[r2SCAN+rVV10] Sr2CaRh (#62): shear modulus = 14 GPa, Young's modulus = 36 GPa
[r2SCAN+rVV10] Ge3Te2Se (P-3m1): shear modulus = 49 GPa, Young's modulus = 115 GPa
[r2SCAN+rVV10] In3Se2 (#166): shear modulus = 14 GPa, Young's modulus = 36 GPa
[r2SCAN+rVV10] Ca4Ge4O11 (#1): shear modulus = 77 GPa, Young's modulus = 191 GPa
[r2SCAN+U] NiTaO4 (I41md): shear modulus = 91 GPa, Young's modulus = 235 GPa
[r2SCAN] SrP8 (#2): shear modulus = 26 GPa, Young's modulus = 64 GPa
[r2SCAN] RbCuZrTe3 (#11): shear modulus = 13 GPa, Young's modulus = 34 GPa
[r2SCAN+rVV10] SmBi3S6 (#11): shear modulus = 20 GPa, Young's modulus = 52 GPa